DFT results

DFT (r2SCAN) predicts that La3Fe2Ga9 (Immm) has a mean atomic volume of 19.6 Å³/atom. r2SCAN+rVV10 gives Cs3Ge2Br3Cl4 (Imm2) a mean atomic volume of 34.1 Å³/atom. DFT (r2SCAN) gives Mn3Zn22 (C2/m) a mean atomic volume of 14.4 Å³/atom. DFT (r2SCAN) gives CaMgAg (C2/m) a mean atomic volume of 25.4 Å³/atom. DFT (r2SCAN) gives CoRh2Ga8 (C2/m) a mean atomic volume of 15.1 Å³/atom. DFT (r2SCAN) gives Pd2Zn (P-3m1) a mean atomic volume of 14.4 Å³/atom. DFT (r2SCAN) predicts that Ta2WZn (P4/mmm) has a mean atomic volume of 16.4 Å³/atom. DFT (r2SCAN) gives SrPd4B (P6/mmm) a mean atomic volume of 16.6 Å³/atom. DFT (r2SCAN) gives Ti2FeNi (Fm-3m) a mean atomic volume of 13.3 Å³/atom. DFT (r2SCAN) gives MgIn2Ga9 (P4/mmm) a mean atomic volume of 19.8 Å³/atom. DFT (r2SCAN) gives TaVMoIr (F-43m) a mean atomic volume of 15.2 Å³/atom. DFT (r2SCAN) predicts that CaHfIr2 (P4/mmm) has a mean atomic volume of 18.5 Å³/atom. r2SCAN+rVV10 predicts that Ba2AtBrF2 (P4mm) has a mean atomic volume of 28.1 Å³/atom. r2SCAN+rVV10 gives Cs2NaBiBr6 (P21/c) a mean atomic volume of 36.2 Å³/atom. DFT (r2SCAN) predicts that Y3Co7Ni2 (R-3m) has a mean atomic volume of 14.5 Å³/atom. DFT (r2SCAN) predicts that Mg2NiAu8 (Immm) has a mean atomic volume of 17.3 Å³/atom. DFT (r2SCAN) predicts that KTlSc2S4 (P-6m2) has a mean atomic volume of 23.1 Å³/atom. DFT (r2SCAN) gives CaPtCu (Imma) a mean atomic volume of 17.5 Å³/atom. r2SCAN+rVV10 gives PbInPuBr6 (P-31c) a mean atomic volume of 37.4 Å³/atom. DFT (r2SCAN) gives β-CoSn3 a mean atomic volume of 21.0 Å³/atom. DFT (r2SCAN) predicts that BaSrCa4 (F-43m) has a mean atomic volume of 51.3 Å³/atom. DFT (r2SCAN) gives CaZrAs2 (R-3m) a mean atomic volume of 23.1 Å³/atom. DFT (r2SCAN) gives CaPtGe2Si (I4mm) a mean atomic volume of 19.0 Å³/atom. DFT (r2SCAN) gives LuAg(SO4)2 (P21/m) a mean atomic volume of 13.1 Å³/atom.